DFT results

- N_O in low-density a-InGaZnO4 (5.24 g/cm³), oxygen site, original nearest neighbors: Ga 1.82 Å, In 2.15 Å, In 2.19 Å: DD-PBE0 (remark: a learned potential made the glass; not checked against measurements, and a related check on crystals missed; a single hole may be bound too weakly; one site in one model) (+1/0) CTL below the CBM 2.02 eV, (0/-1) CTL below the CBM 0.87 eV, (+1/0) CTL above the VBM 1.79 eV, (0/-1) CTL above the VBM 2.94 eV